Simulation summary

Within r²SCAN-L, Nb3B4 in Immm (+4.5% shear strain between [010] and [100]) is found to have a DOS near E<sub>F</sub> (about ±0.2 eV) of 0.301 states/eV per atom, an elastic strain energy of 16.08 meV atom⁻¹ and a stress in shear of 10.92 GPa.
Hf5Se4 in I4/m was studied in vdW-DF2 (remark: doubtful), where its DOS near E<sub>F</sub> (about ±0.2 eV) equals 0.469 states/eV per atom.
Within DFT-PBEsol, Ga<sub>2</sub>IrLa in #63 is found to have a DOS near E<sub>F</sub> (about ±0.2 eV) of 0.691 states/eV per atom.
Nb<sub>2</sub>SiC in #194 (+2% biaxial strain in the (0001) plane) was studied in DFT-r2SCAN, where its DOS near E<sub>F</sub> (about ±0.2 eV) equals 0.315 states/eV per atom, its elastic strain energy equals 8.869 meV atom⁻¹ and its ⟨σ<sub>∥</sub>⟩ (tension positive) equals 5.243 GPa.
Within HSE12, In<sub>2</sub>Cu<sub>2</sub>Rh<sub>4</sub>BC in #139 (+4.5% shear strain between [110] and [001]) is found to have a DOS near E<sub>F</sub> (about ±0.2 eV) of 0.159 states/eV per atom, an elastic strain energy of 2.778 meV atom⁻¹ and a stress in shear of 1.500 GPa.
Within rSCAN, Cr2N in P42/mnm is found to have a DOS near E<sub>F</sub> (about ±0.2 eV) of 1.148 states/eV per atom.
Within DFT-PBEsol, Cr2PdTe6 in P-31m (at 8 GPa) is found to have a DOS near E<sub>F</sub> (about ±0.2 eV) of 0.410 states/eV per atom, a spin polarization ratio near the Fermi energy of 34.25 %, a largest atomic spin magnetic moment of 2.481 Bohr magnetons, an E<sub>MCA</sub> (positive: easy axis, negative: easy plane) of -0.166 meV atom⁻¹, a K<sub>MCA</sub> (> 0 for an easy axis) of -1.226 MJ/m³ and an orbital contribution to the magnetic moment of the most magnetic element of 0.017 Bohr magnetons.
Within DFT-PBEsol, ZnCa<sub>3</sub>O in #221 (+1% biaxial strain in the (110) plane) is found to have a DOS near E<sub>F</sub> (about ±0.2 eV) of 0.664 states/eV per atom, an elastic strain energy of 1.389 meV atom⁻¹ and a ⟨σ<sub>∥</sub>⟩ (tension positive) of 1.041 GPa.
ZnSc<sub>3</sub>C in #63 (on the lattice of Sc3ZnO) was studied in DFT-PBEsol, where its DOS near E<sub>F</sub> (about ±0.2 eV) equals 1.149 states/eV per atom.
AgCo<sub>4</sub>WNb<sub>2</sub> in #47 (-1.5% uniaxial strain along [100]) was studied in OFR2, where its DOS near E<sub>F</sub> (about ±0.2 eV) equals 0.910 states/eV per atom.
Hf<sub>5</sub>C<sub>4</sub>O in #166 (on the lattice of Ti5C4O) was studied in DFT-r2SCAN, where its DOS near E<sub>F</sub> (about ±0.2 eV) equals 0.224 states/eV per atom, its modulus of rigidity (Hill average) equals 279.3 GPa, its VRH Young's modulus equals 707.4 GPa, its single-crystal elastic constant C11 equals 871.9 GPa, its single-crystal elastic constant C12 equals 281.4 GPa and its single-crystal elastic constant C13 equals 369.1 GPa.
Within PBEsol+SOC, Co<sub>6</sub>BSiGe in #174 (no spin) is found to have a DOS near E<sub>F</sub> (about ±0.2 eV) of 1.602 states/eV per atom and an energy relative to the ferromagnetically initialized state of 32.88 meV per Co atom.
NiAs-type VS in P63/mmc (at 5 GPa) was studied in DFT-r2SCAN, where its DOS near E<sub>F</sub> (about ±0.2 eV) equals 0.707 states/eV per atom and its avg. Fermi velocity v<sub>F</sub> equals 3.775 10⁵ m/s.
Within rVV10, TaPtSSe3 in P3m1 is found to have a DOS near E<sub>F</sub> (about ±0.2 eV) of 0.413 states/eV per atom, a modulus of rigidity (Hill average) of 22.87 GPa, a VRH Young's modulus of 58.26 GPa, a single-crystal elastic constant C11 of 125.0 GPa, a single-crystal elastic constant C12 of 38.93 GPa and a single-crystal elastic constant C13 of 21.64 GPa.
alpha-MoB2 in P6/mmm (+1.5% biaxial strain in the (11-20) plane) was studied in DFT-PBEsol, where its DOS near E<sub>F</sub> (about ±0.2 eV) equals 0.496 states/eV per atom, its avg. Fermi velocity v<sub>F</sub> equals 6.406 10⁵ m/s, its elastic strain energy equals 7.619 meV atom⁻¹ and its ⟨σ<sub>∥</sub>⟩ (tension positive) equals 9.211 GPa.
Al<sub>4</sub>MgCa in #216 was studied in OFR2, where its DOS near E<sub>F</sub> (about ±0.2 eV) equals 0.422 states/eV per atom.
Within DFT-PBEsol, GaPdY in #189 (-2.4% biaxial strain in the (0001) plane, other dimensions held) (remark: doubtful) is found to have a DOS near E<sub>F</sub> (about ±0.2 eV) of 0.661 states/eV per atom.
TcAg<sub>2</sub>F<sub>6</sub> in #164 (on the lattice of Na2TcF6) was studied in DFT-r2SCAN (remark: doubtful: the average over energy may be far from the value at the Fermi level itself, and can even change the other way), where its DOS near E<sub>F</sub> (about ±0.2 eV) equals 1.619 states/eV per atom.
PtNbS<sub>3</sub>Se in #156 was studied in DFT-HSE06, where its DOS near E<sub>F</sub> (about ±0.2 eV) equals 0.321 states/eV per atom.
Within PBEsol+SOC, ZrY<sub>3</sub>As<sub>4</sub> in #65 is found to have a DOS near E<sub>F</sub> (about ±0.2 eV) of 0.249 states/eV per atom.
Rh<sub>3</sub>Zr<sub>2</sub>Hf in #71 (-1.5% biaxial strain in the (001) plane, other dimensions held) was studied in DFT-r2SCAN, where its DOS near E<sub>F</sub> (about ±0.2 eV) equals 0.377 states/eV per atom, its elastic strain energy equals 11.40 meV atom⁻¹ and its ⟨σ<sub>∥</sub>⟩ (tension positive) equals -6.835 GPa.
CuNiCo in #156 (at 12 GPa) was studied in rSCAN, where its DOS near E<sub>F</sub> (about ±0.2 eV) equals 0.905 states/eV per atom, its avg. Fermi velocity v<sub>F</sub> equals 3.553 10⁵ m/s, its spin polarization ratio near the Fermi energy equals -69.27 % and its largest atomic spin magnetic moment equals 1.897 Bohr magnetons.
Al<sub>5</sub>NbTa<sub>2</sub> in #139 was studied in DFT-PBEsol, where its DOS near E<sub>F</sub> (about ±0.2 eV) equals 0.337 states/eV per atom, its modulus of rigidity (Hill average) equals 74.28 GPa, its VRH Young's modulus equals 190.7 GPa, its single-crystal elastic constant C11 equals 200.6 GPa, its single-crystal elastic constant C12 equals 155.4 GPa and its single-crystal elastic constant C13 equals 100.3 GPa.
Within AM05, Pt2CoAl2 in I4/mmm is found to have a DOS near E<sub>F</sub> (about ±0.2 eV) of 0.943 states/eV per atom, a spin polarization ratio near the Fermi energy of -70.98 % and a largest atomic spin magnetic moment of 1.625 Bohr magnetons.